First-principles data

formula, system, functional, remark, stable charge q for EV ≤ EF ≤ EC of Si [e]
Si dangling bond (backed by three O) with added F near the interface of SiO2 on Si(001), 3.1 Å into the amorphous SiO2 from interface 1, r2SCAN, one site in one model; shallow levels aren't counted; a lower structure may be missing, 0.00